Computed values

formula; space group; theory; volume [Å³ per atom]
NbSiS; P4/nmm; r²SCAN+rVV10; 17